{"formula": "ScSbO4", "sg": "I-4, #82", "case": "lutetium at the scandium position, site fraction 1/8", "xc": "r2SCAN", "lattice parameter a [angstrom]": 6.089, "unit cell dimension c [angstrom]": 8.739, "doped-site bond distance d_avg, averaged over the 4 nearest neighbours [angstrom]": 2.062, "change in cell volume per atom [%]": 1.376}